Ba2AlAsSe5 in #62; r2SCAN+rVV10; principal component of the electric field gradient at the barium site: -1.74 ×10²¹ V/m²; electric field gradient asymmetry η at the barium nucleus: 0.90; magnitude of e²qQ/h at the Ba site: 9.96 MHz; highest ν_NQR(Ba): 5.61 MHz; principal component of the electric field gradient at the aluminum site: 1.33 ×10²¹ V/m²; electric field gradient asymmetry η at the aluminum nucleus: 0.87
TiVRuAl in #216; r2SCAN; DOS at the Fermi level: 0.77 per eV per atom
YHfRu2 in #123; r2SCAN; ε″ (interband, 3 eV): 12; ε″ (interband, 5 eV): 11
BaAuCmSe3 in #63; r2SCAN+rVV10; principal component of the electric field gradient at the barium site: 1.33 ×10²¹ V/m²; electric field gradient asymmetry η at the barium nucleus: 0.59; magnitude of e²qQ/h at the Ba site: 7.58 MHz; highest ν_NQR(Ba): 4.01 MHz